AlB4Cr2V (space group Pmmm, No. 47), (001) surface plane, outermost layer Cr, subsurface B by DFT (r2SCAN) => work function 4.08 eV
Y10RhAl3 (space group P63/mmc), (10-11) surface, ending in Y over 2 Al by DFT (r2SCAN) => work function 3.27 eV
Heusler AlCu2Ti, (100) surface plane, outermost layer TiAl, subsurface 2 Cu by DFT (r2SCAN) => work function 4.10 eV
Se2Ta5 (space group I4/mmm, No. 139), (001) surface plane, outermost layer Se, subsurface Ta by r2SCAN+rVV10 => work function 3.89 eV
Al3HfNiRh2Zr2 (space group Amm2, No. 38), (010) surface plane, outermost layer Zr, subsurface Rh by DFT (r2SCAN) => work function 3.77 eV
F5O2Pd (space group P1, No. 1), (01-1) surface plane, outermost layer F, subsurface F, Pd (out of O2Pd) and F by r2SCAN+rVV10 (remark: The work function lies outside the usual range, so it may be wrong) => work function 9.76 eV
Al2B2Co3 (space group Cmmm, No. 65), (110) surface plane, outermost layer Al, subsurface B by DFT (r2SCAN) => work function 4.90 eV
L21 Pt2ScSn, (111) surface plane, outermost layer a half layer of Sn, subsurface Pt by DFT (r2SCAN) => work function 4.65 eV
Hg4CdTeSe4 (space group I-4m2), (101) surface, ending in Te over Hg by r2SCAN+rVV10 => work function 5.38 eV
PdPt2 (space group I4/mmm, No. 139), (103) surface plane, outermost layer PdPt2, subsurface PdPt2 by DFT (r2SCAN) => work function 5.53 eV
Er2NiAs2 (space group P63/mmc), (0001) surface, ending in Er over As by DFT (r2SCAN) => work function 3.99 eV
Zr4Al3C6 (space group P63/mmc), (10-10) surface, ending in Zr4C2 over Zr2Al3C5 by DFT (r2SCAN) => work function 3.69 eV
L12 InZr3, (100) surface plane, outermost layer 2 Zr, subsurface ZrIn by DFT (r2SCAN) => work function 3.92 eV
NbTe4 (space group P4/ncc, No. 130), (110) surface plane, outermost layer 2 Te, subsurface Te by r2SCAN+rVV10 => work function 4.67 eV
GdOSn (space group P4/nmm, No. 129), (001) surface plane, outermost layer Sn, subsurface Sn by DFT (r2SCAN) => work function 4.40 eV
La3N3Ni2P2 (space group I4/mmm, No. 139), (101) surface plane, outermost layer a half layer of La, subsurface Ni by DFT (r2SCAN) => work function 2.81 eV
CsCuSe3U (space group Cmcm, No. 63), (001) surface plane, outermost layer a half layer of CsCuSe, subsurface Se by r2SCAN+rVV10 => work function 3.78 eV
In8Pb7Sr21 (space group Fm-3m, No. 225), (100) surface plane, outermost layer a half layer of Sr, subsurface 4 Sr and 4 In by DFT (r2SCAN) => work function 2.75 eV
EuNbO3 (space group Imma), (110) surface, ending in half a plane of Nb over O by DFT (r2SCAN) => work function 2.43 eV
Nb5O9Sr2 (space group P4/mmm, No. 123), (001) surface plane, outermost layer Sr, subsurface O by DFT (r2SCAN) => work function 1.35 eV
BaZn5 (space group Cmcm, No. 63), (100) surface plane, outermost layer Zn, subsurface Zn and Zn by DFT (r2SCAN) => work function 4.26 eV
Cu2S3Te (space group Cc, No. 9), (110) surface plane, outermost layer S, subsurface Te and CuS by DFT (r2SCAN) => work function 5.06 eV
Mn5B6 (space group Cmmm), (001) surface, ending in Mn3B2 over Mn2B4 by DFT (r2SCAN) => work function 4.19 eV
FeMn3Si4 (space group R3, No. 146), (01-12) surface plane, outermost layer Si, subsurface MnSi and Mn by DFT (r2SCAN) => work function 4.69 eV